{"formula": "Pb3BiRhIr3O14", "sg": "R-3m", "xc": "r2SCAN", "compression modulus [GPa]": 175}
{"formula": "CsGaSb4Si2Se12", "sg": "Cc", "xc": "HSE06", "computed min. direct gap [eV]": 2.49, "computed Eg^SOC [eV]": 2.40}
{"formula": "(11-21)-oriented Ag2HfO3 surface", "sg": "P31m", "xc": "r2SCAN", "surface energy γ [J m-2]": 0.9}
{"formula": "Hf3Si", "sg": "P42/n", "xc": "r2SCAN", "cell volume per atom [Å^3/atom]": 20}